Calculations on a neutral vacancy on the S sublattice (site 2 of 2) in K1 Li2 Na1 S2 [#99] (24 atoms per supercell, pure elements as reference) with MACE-MPA-0 (machine-learned potential) yield a formation energy of 4.38 eV.
With PBEsol, we obtain for a neutral O vacancy (site 1 of 4) in Pb2HfTiO6 [Cm] (30-atom cell, from the pure elements) a formation energy of 4.60 eV.
With r2SCAN, we obtain for a neutral P vacancy in KBPO4F [Cc] (48-atom cell, from the pure elements) a formation energy of 12.21 eV.
With r2SCAN+D3(BJ), we obtain for a neutral Te-on-Nb antisite in 2H-NbTe2 [P63/mmc] (24-atom cell, Te-rich) a formation energy of 1.38 eV.
Calculations on a neutral Ga-on-Hf antisite (14-fold site) in Cu1 Ga2 Hf6 [#189] (27 atoms per supercell, pure elements as reference) with MACE-MPA-0 (machine-learned potential) yield a formation energy of -0.28 eV.
Calculations on a neutral vacancy on the O sublattice in Ni1 O6 Sr1 Te1 [#149] (27 atoms per supercell, pure elements as reference) with HSE06 yield a formation energy of 0.92 eV.
With PBEsol, we obtain for a neutral vacancy on the As sublattice (next to 4 Ga) in As2 Ga3 In1 P2 [#25] (32 atoms per supercell, pure elements as reference) a formation energy of 3.16 eV.
Calculations on a neutral vacancy on the Ta sublattice in Si8 Ta2 Ti1 V1 [#5] (36 atoms per supercell, pure elements as reference) with HSE06 (remark: doubtful: it includes the strain energy of another functional's geometry) yield a formation energy of 1.18 eV.